Computed values

Calculations on GaZnCu2Te4 [Aem2, no. 39] with r2SCAN+SOC (remark: doubtful: it includes the strain energy of another functional's geometry) yield an energy relative to the ordered I-42m structure of 11.59 meV per atom. With r2SCAN, we obtain for Al4Pt2W2Nb [C222, no. 21] a ΔEf of -0.21 eV per atom. With PBEsol, we obtain for Au4TiTa7 [I4mm, no. 107] a near-Fermi-level density of states (DOS, window half-width ≈ 0.4 eV) of 0.842 states/eV per atom. With LDA, we obtain for FeNa2Br4 [Cmmm, no. 65] (120° magnetic spiral) a magnetization M of 0.00 Bohr magnetons per atom. With PBEsol, we obtain for Ga3AlAu4Zr4 [P-43m, no. 215] (remark: doubtful: the k-mesh, or the interpolation on it, may be too coarse) an absorption edge at α = 10 μm⁻¹ of 0.911 eV. Calculations on Cu4Zn2SnGeSe8 [C2] (at 0.5 GPa) with vdW-DF2 yield a theoretical band-gap energy of 0.00 eV. Calculations on CoNi3Cu2 [P-3m1] with PET-OMat-S (machine-learned potential) yield an average volume per atom of 11.1 Å^3/atom. With LDA, we obtain for NiNbSi3 [Cmmm, no. 65] (-1.6% [001] uniaxial strain) a near-Fermi-level density of states (DOS, window half-width ≈ 0.2 eV) of 0.517 states/eV per atom.